Computed values

According to MACE-MPA-0 (machine-learned potential), Zr4CuAu3AlGa3 in R3m has a polycrystalline shear modulus in the Voigt-Reuss-Hill approximation of 37.16 GPa, a modulus of elasticity (Hill average) of 99.71 GPa, a highest Γ-point phonon frequency of the simulation cell of 253.1 cm-1, an E_mix (ref. Zr4Au4AlGa3 and Zr4Cu4AlGa3, both P-43m) of 3.931 meV atom⁻¹, a Poisson's ratio (Voigt–Reuss–Hill average) of 0.342 and an aggregate compressional wave velocity V_P of 4.254 km s⁻¹.